Sb solute atom at the Σ9 (114) symmetric tilt grain boundary about the [1-10] axis in body-centred cubic Mo, 0.84 nm² per solute atom | DFT (PBEsol) (remark: only its sign in r2SCAN was checked against measurements) | Rice-Wang change in work of separation per solute atom, solute at its most stable site on either fracture surface (negative if embrittling) -2.32 eV
Cl at the Σ17 (530)[001] STGB in bcc W, 0.88 nm² per solute atom | RPBE (remark: only its sign in r2SCAN was checked against measurements) | Rice-Wang change in work of separation per solute atom, solute at its most stable site on either fracture surface (negative if embrittling) -5.03 eV